Simulation summary

Calculations on NaAgCr3O7 in Fmmm, orthorhombic with PBE+U yield a heat of formation of -1.77 eV atom⁻¹. With r²SCAN, we obtain for Th in Im-3m a calculated density of 11.92 g/cm^3, a mean nearest-neighbour (NN) spacing of 3.476 Å, an a-axis lattice constant of 4.013 Å and a minimum Th–neighbor distance d_min of 3.476 Å. In the lab, Th (Im-3m) shows a density of 11.1 g/cm³ (bcc, high-temperature phase, stable 1360-1750 C) and a = 4.11 Å (β, cI2, above 1400 °C). Calculations on SiO2 (silicon(IV) oxide) in I4_1/amd, tetragonal with HSE06@PBE yield a calculated VBM–CBM gap of 7.84 eV. In the lab, SiO2 (amorphous) shows a band gap of 8.9 eV (approximate). With GGA-PBE, we obtain for ordered CaHf0.5Zr0.5O3 in Fm-3m, cubic a heat of formation of -3.21 eV atom⁻¹.